First-principles data

r²SCAN on r²SCAN+rVV10 geometries predicts that a W atom (in C5O5W; bonded to 5 C, and to O of the surface) of the adsorbed product of the step W(CO)6 → W(CO)5* + CO on SiO₂(101) (α-cristobalite, single SiOH: 4.9 nm⁻²) (coverage 0.61 per nm²) (remark: the product may have lower forms) has a net Bader charge of the tungsten atom in the ground state of 1.59 e, an atoms-in-molecules (AIM) charge on W with the core vacancy present and its charge counted of 1.36 e and a Bader electrons gained by the adsorbate upon core-hole creation (overestimates the charge transfer) of 0.09.
DFT-r2SCAN predicts that an extra W atom in amorphous Mo2C (relaxed from the largest voids, mean over sites) (remark: a learned potential made the glass) has an electrons lost by W at the lowest-barrier hop's transition state (Bader analysis) of 0.67 e, a Bader volume of W at the saddle point of the lowest-barrier hop of 15.0 Å³, a magnetic moment of W at the easiest hop's saddle of 0 Bohr magnetons and a first-neighbor distance of W at the saddle of the hop with the lowest activation energy of 2.14 Å.